Calculated properties

When orthorhombic Ba₂PtZn₃ intermetallic (Fmmm) is calculated with r²SCAN, the real part of the dielectric function at 633 nm is -9.5 and the imaginary permittivity ε″ at 633 nm is 10.